Simulation summary

rev-vdW-DF2 predicts that a sheet of CrGaS2Br2 in Pmm2 (2 layers) (remark: doubtful) has an ionization potential of 6.01 eV. r2SCAN meta-GGA predicts that the (110) surface of chalcopyrite ZnSiP2 (7.6 Å film) has an ionization potential of 5.76 eV. DFT (PBEsol) predicts that the (110) surface of cadmium telluride CdTe (11.4 Å film) has an ionization potential of 5.23 eV. In the lab, it shows an ionisation energy of 5.79 eV (single crystal, (110) face, 1x1 surface). HSE06@PBE predicts that a (10-10) slab of SiO2 (about 7 Å thick) has an ionization potential of 8.73 eV. DFT-LDA gives the (311) surface of calcium chloride CaCl2 in Fm-3m (10.0 Å film) an ionization potential of 8.19 eV. DFT (PBEsol) predicts that the (100) surface of In3P2As in Imm2 (4.2 Å film) has an ionization potential of 5.29 eV. DFT-LDA predicts that the (11-20) surface of AlGaPSb in R3m (6.2 Å film) has an ionization potential of 5.17 eV. DFT (PBE) gives the (110) surface of B1 ZnO (6.0 Å film) an ionization potential of 5.19 eV. As measured, ZnO (P63mc) has an ionisation energy of 8 eV (approximate). HSE06 hybrid DFT gives the (010) surface of In3PAs2 in Imm2 (12.7 Å film) an ionization potential of 5.32 eV. PBE0@PBE gives the (10-10) surface of lead cadmium sulfide PbCdS2 in R-3m (5.8 Å film) an ionization potential of 5.85 eV. SCAN predicts that the (11-20) surface of Ca2SbBr in P-6m2 (5.3 Å film) has an ionization potential of 4.38 eV. PW91 gives the (100) surface of scandium aluminum nitride Sc5AlN6 in C2/m (13.4 Å film) an ionization potential of 3.38 eV.